Computed values

diamond cubic Si (space group Fd-3m), interstitial C next to interstitial O, charge +1, spin 1/2, about Cs symmetry, nucleus: Si with 4 Si at 2.33 to 2.36 Å, 3.16 Å from the atom with the most spin, mean of 2 alike by HSE (remark: sensitive to the k-mesh) → site spin magnetisation (Voronoi-cell integration) 0.038 electrons, s-orbital spin population in the atom's PAW sphere 0.004 electrons, p-orbital spin population in the atom's PAW sphere 0.015 electrons, d-orbital spin population in the atom's PAW sphere 0.001 electrons
3C-SiC (space group F-43m), interstitial C, 3C polytype, charge +1, spin 1/2, about D2 symmetry, nucleus: Si with 4 C at 1.87 to 1.89 Å, 7.35 Å from the atom with the most spin, mean of 4 alike by DD-PBE0 on HSE06 geometries → site spin magnetisation (Voronoi-cell integration) 0.002 electrons
monoclinic HfO2, Si_Hf-N_O, charge 0, spin 1/2, on the O site with 4 Hf at a mean 2.20 Å, about C1 symmetry, nucleus: Hf with 6 O at 2.01 to 2.30 Å and 1 N at 2.38 Å, 2.38 Å from the atom with the most spin by r2SCAN on HSE06 geometries (remark: this charge is never the stable one) → site spin magnetisation (Voronoi-cell integration) 0.000 electrons
β-Si3N4 (space group P63/m), Zr on Si's site, charge -1, spin 1/2, about Cs symmetry, nucleus: Si with 4 N at 1.67 to 1.74 Å, 3.25 Å from the atom with the most spin by DD-PBE0 on HSE06 geometries → site spin magnetisation (Voronoi-cell integration) 0.004 electrons
quartz (SiO2) (space group P3221, no. 154), Mg_Si-F_O, charge 0, spin 1/2, about C1 symmetry, nucleus: Si with 4 O at 1.59 to 1.67 Å, 1.67 Å from the atom with the most spin by HSE (remark: HSE06, which gave the structure, may spread the hole too far) → site spin magnetisation (Voronoi-cell integration) -0.009 electrons, s-orbital spin population in the atom's PAW sphere -0.004 electrons, p-orbital spin population in the atom's PAW sphere -0.010 electrons, d-orbital spin population in the atom's PAW sphere -0.001 electrons